Computed values

r²SCAN+rVV10 run on rock-salt TbTe(100) on tetragonal Nb5Si3(100) finished: shortest distance across the interface = 2.87 Å
r²SCAN+rVV10 run on hexagonal YCu5(10-10) on tetragonal Sr4P2O(001), fit 4 finished: shortest distance across the interface = 2.29 Å, interfacial dipole energy = 2.02 eV